- ZnCuAgSiTe4 (I-4, no. 82), temperature: 300: HSE HSE06 lattice thermal conductivity along the most conductive direction at 300 K 2.99 W m⁻¹ K⁻¹, isotopically pure mean κL at 300 K (HSE06, BTE) 3.01 W m⁻¹ K⁻¹, four-phonon scattering fraction for heat-carrying phonons at 300 K (BTE, HSE06) 15.3 %, phonon mean free path at 50% cumulative lattice thermal conductivity at 300 K (BTE, HSE06) 101.3 nm, a-axis lattice thermal conductivity at 300 K (BTE, HSE06) 2.99 W m⁻¹ K⁻¹, bb component of the lattice thermal conductivity tensor at 300 K (BTE with HSE06 force constants) 2.99 W m⁻¹ K⁻¹
- Y2O4 (C2/m, no. 12): HSE HSE06 lattice thermal conductivity along the most conductive direction at 300 K 17.86 W m⁻¹ K⁻¹
- defect chalcopyrite zinc gallium telluride: HSE HSE06 lattice thermal conductivity along the most conductive direction at 300 K 5.99 W m⁻¹ K⁻¹
- hexagonal GaYO3 (P6_3cm, no. 185): HSE HSE06 lattice thermal conductivity along the most conductive direction at 300 K 13.48 W m⁻¹ K⁻¹
- MgZrO3 (R3c): HSE HSE06 lattice thermal conductivity along the most conductive direction at 300 K 11.12 W m⁻¹ K⁻¹
- HfBa2O4 (I4/mmm, no. 139): HSE HSE06 lattice thermal conductivity along the most conductive direction at 300 K 4.13 W m⁻¹ K⁻¹
- Y6UO12 (R-3): HSE HSE06 lattice thermal conductivity along the most conductive direction at 300 K 5.47 W m⁻¹ K⁻¹
- dolomite-type MgSnB2O6: HSE HSE06 lattice thermal conductivity along the most conductive direction at 300 K 15.93 W m⁻¹ K⁻¹
- Ca2BeSi2O7 (P-421m): HSE HSE06 lattice thermal conductivity along the most conductive direction at 300 K 3.61 W m⁻¹ K⁻¹
- NbAl3Sr3Si2O14 (P321, no. 150): HSE HSE06 lattice thermal conductivity along the most conductive direction at 300 K 3.14 W m⁻¹ K⁻¹
- lanthanum oxytelluride (P-3m1, no. 164): HSE HSE06 lattice thermal conductivity along the most conductive direction at 300 K 8.50 W m⁻¹ K⁻¹
- monocalcium aluminate (P2_1/m, no. 11): HSE HSE06 lattice thermal conductivity along the most conductive direction at 300 K 20.89 W m⁻¹ K⁻¹